DFT results

| Compound | Space group | System | Method | Remark | Result | measured |
|---|---|---|---|---|---|---|
| K4ZnP2 | R-3m | +3% shear strain between [0001] and [1-100] | SCAN | - | strain energy Es 0.474 meV/atom; shear stress σs 0.145 GPa | - |
| GePbCSn | Pmm2 | - | PBEsol | doubtful: it includes the strain energy of another functional's geometry | E_form 0.82 eV per atom | - |
| ZnCl2 | P4_2/nmc | - | PBE+D3(BJ) | - | lowest optical phonon frequency at Γ (imaginary shown as negative) 45.61 cm-1; average electronic part of the relative permittivity 3.150; polarization-averaged long-wavelength refractive index 1.775; birefringence Δn (ne − no) -0.076 | ZnCl2 (phase not stated): refractive index 1.681 (at 589 nm) |
| Ba2TaSnO6 | P4/mmm | +3.6% biaxial strain in the (001) plane, other dimensions held | SevenNet-l3i5 (machine-learned potential) | - | strain energy Es 31.81 meV/atom; average of the two in-plane principal stresses (tension taken as positive) 8.820 GPa | - |